Simulation summary

When TlScSe4 (P4/nbm, #125) is calculated with r2SCAN+rVV10 shifted to the HSE06 gap, the real part of the refractive index at 589 nm with the electric field perpendicular to c is 4.09 and the real part of the refractive index for E ∥ c at 589 nm is 3.41.

When Sr2MgBiSb (Cmc21) is calculated with r2SCAN+rVV10 shifted to the HSE06 gap, the refractive index along the a axis at 589 nm is 3.85, the b-axis refractive index at 589 nm is 3.90 and the real part of the refractive index for E ∥ c at 589 nm is 3.81.

When ZnCo4O8 (C2/m, #12) is calculated with r2SCAN+U shifted to the HSE06 gap, the refractive index at 589 nm for light polarized nearly perpendicular to the ab plane is 2.44, the b-axis refractive index at 589 nm is 2.98 and the n (λ = 589 nm, E at 3° to a) is 3.03.

We ran r2SCAN shifted to the HSE06 gap on Ag2HgSiO4 (Fmm2) and found that its refractive index along the a axis at 589 nm is 2.10, its b-axis refractive index at 589 nm is 2.13 and its real part of the refractive index for E ∥ c at 589 nm is 2.26.

We ran r2SCAN shifted to the HSE06 gap on KLiPa2S5 (I4/mcm, #140) and found that its real part of the refractive index at 589 nm with the electric field perpendicular to c is 1.80 and its real part of the refractive index for E ∥ c at 589 nm is 2.49.

We ran r2SCAN shifted to the HSE06 gap+SOC on PbBiO(PO4) (P-1) and found that its RI at 589 nm (50° from the c axis) is 2.07, its refractive index at 589 nm for light polarized at 40° to b is 2.09 and its n (λ = 589 nm, E at 35° to a) is 2.14.

We ran r2SCAN+rVV10 shifted to the HSE06 gap on La2AuInTe5 (Cmc2_1, #36) and found that its refractive index along the a axis at 589 nm is 4.04, its b-axis refractive index at 589 nm is 4.28 and its real part of the refractive index for E ∥ c at 589 nm is 4.15.

When SrCrPa2O8 (Cmmm, #65) is calculated with r2SCAN shifted to the HSE06 gap, the refractive index along the a axis at 589 nm is 2.46, the b-axis refractive index at 589 nm is 2.03 and the real part of the refractive index for E ∥ c at 589 nm is 2.36.

When KAgB2Br8 (R-3, #148) is calculated with r2SCAN+rVV10 shifted to the HSE06 gap, the real part of the refractive index at 589 nm with the electric field perpendicular to c is 1.94 and the real part of the refractive index for E ∥ c at 589 nm is 1.93.

When C17H15NO2S (P-1) is calculated with r2SCAN+rVV10 shifted to the HSE06 gap, the refractive index at 589 nm for light polarized at 14° to b is 1.71, the RI at 589 nm (19° from the c axis) is 1.91 and the n (λ = 589 nm, E at 18° to a) is 1.93.

When C4H6N6O5 (P2_1, #4) is calculated with r2SCAN+rVV10 shifted to the HSE06 gap, the RI at 589 nm (22° from the c axis) is 1.66, the b-axis refractive index at 589 nm is 1.84 and the n (λ = 589 nm, E at 29° to a) is 1.95.

When Rb2Ni3Se4 (Fmmm, #69) is calculated with r2SCAN+rVV10 shifted to the HSE06 gap, the refractive index along the a axis at 589 nm is 2.97, the b-axis refractive index at 589 nm is 2.99 and the real part of the refractive index for E ∥ c at 589 nm is 3.06.

When KCoSbF6 (P3, #143) is calculated with r2SCAN+U shifted to the HSE06 gap, the real part of the refractive index at 589 nm with the electric field perpendicular to c is 1.65 and the real part of the refractive index for E ∥ c at 589 nm is 1.56.

We ran r2SCAN+U shifted to the HSE06 gap on BiCrWO6 (P42nm) and found that its real part of the refractive index at 589 nm with the electric field perpendicular to c is 2.66 and its real part of the refractive index for E ∥ c at 589 nm is 2.77.

We ran r2SCAN+rVV10 shifted to the HSE06 gap on C12H18BaN8O10 (C2) and found that its RI at 589 nm (27° from the c axis) is 1.62, its b-axis refractive index at 589 nm is 1.72 and its n (λ = 589 nm, E at 41° to a) is 1.78.

We ran r2SCAN shifted to the HSE06 gap on AgHgVO4 (C2) and found that its n (λ = 589 nm, E at 3° to a) is 2.23, its b-axis refractive index at 589 nm is 2.26 and its refractive index at 589 nm for light polarized nearly perpendicular to the ab plane is 2.39.